MgNiO2 (space group No. 123) | r2SCAN+U | net spin moment 0.00 μB/atom
Sr12As5N2 (space group No. 12) | r2SCAN+rVV10 | net spin moment 0.15 μB/atom
Rb2Ba2NpO6 (space group C2/m) | r²SCAN | net spin moment 0.09 μB/atom
MnP3O9 (manganese(III) metaphosphate) (space group No. 2) | r2SCAN+U | net spin moment 0.00 μB/atom
LiAcNp2N4 (space group Cmcm) | r²SCAN | net spin moment 0.00 μB/atom
HgNpGe2O8 (space group No. 12) | r²SCAN | net spin moment 0.00 μB/atom
MnHCO3 (space group No. 14) | r2SCAN+U+rVV10 | net spin moment 0.00 μB/atom
Cu3Zn3(AsO4)4 (space group No. 14) | r2SCAN+U | net spin moment 0.04 μB/atom